We ran GGA-PBEsol on LiZnGe (P-6m2, no. 187) (r²SCAN geometry) and found that its product of bulk resistivity and electron mean free path for current along a, with constant mean free path is 20.0 ×10⁻¹⁶ Ω m², its product of bulk resistivity and electron mean free path for current along c, with constant mean free path is 48.9 ×10⁻¹⁶ Ω m² and its ρλ product (constant mean free path, from the direction-averaged conductivity) is 24.9 ×10⁻¹⁶ Ω m². When LiRuGa2 (Fm-3m, no. 225) (r²SCAN geometry) is calculated with LAK, the product of bulk resistivity and electron mean free path, ρ₀λ, for constant mean free path is 8.79 ×10⁻¹⁶ Ω m². When Hf2Ni2Sn (P4/mbm, no. 127) (r²SCAN geometry) is calculated with LAK, the product of bulk resistivity and electron mean free path for current along a, with constant mean free path is 42.5 ×10⁻¹⁶ Ω m², the product of bulk resistivity and electron mean free path for current along c, with constant mean free path is 7.96 ×10⁻¹⁶ Ω m² and the ρλ product (constant mean free path, from the direction-averaged conductivity) is 17.4 ×10⁻¹⁶ Ω m². We ran HSE on Rh5Si3 (Pbam, no. 55) (relaxed using the r2SCAN functional, c the shortest axis and b the longest) and found that its product of bulk resistivity and electron mean free path for current along a, with constant mean free path is 14.9 ×10⁻¹⁶ Ω m², its resistivity–mean free path product for transport along b, constant-λ approximation is 27.7 ×10⁻¹⁶ Ω m², its product of bulk resistivity and electron mean free path for current along c, with constant mean free path is 18.7 ×10⁻¹⁶ Ω m² and its ρλ product (constant mean free path, from the direction-averaged conductivity) is 19.2 ×10⁻¹⁶ Ω m². We ran GGA-PBEsol on L10 MgIn (remark: not checked against measurements) and found that its product of bulk resistivity and electron mean free path for current along a, with constant mean free path is 7.43 ×10⁻¹⁶ Ω m², its product of bulk resistivity and electron mean free path for current along c, with constant mean free path is 8.40 ×10⁻¹⁶ Ω m² and its (ρ₀λ)_avg, average over transport directions, constant mean free path is 7.73 ×10⁻¹⁶ Ω m². We ran r²SCAN on Re7B3 (P6_3mc, no. 186) (r²SCAN geometry) and found that its product of bulk resistivity and electron mean free path for current along a, with constant mean free path is 16.8 ×10⁻¹⁶ Ω m², its product of bulk resistivity and electron mean free path for current along c, with constant mean free path is 14.1 ×10⁻¹⁶ Ω m² and its ρλ product (constant mean free path, from the direction-averaged conductivity) is 15.8 ×10⁻¹⁶ Ω m². When ZrCu2Zn (Fm-3m, no. 225) (r²SCAN geometry) is calculated with r²SCAN, the product of bulk resistivity and electron mean free path, ρ₀λ, for constant mean free path is 15.1 ×10⁻¹⁶ Ω m². We ran HSE on ZrPtAl (P-62c, no. 190) (r²SCAN geometry) and found that its product of bulk resistivity and electron mean free path for current along a, with constant mean free path is 49.0 ×10⁻¹⁶ Ω m², its product of bulk resistivity and electron mean free path for current along c, with constant mean free path is 14.9 ×10⁻¹⁶ Ω m² and its ρλ product (constant mean free path, from the direction-averaged conductivity) is 27.7 ×10⁻¹⁶ Ω m².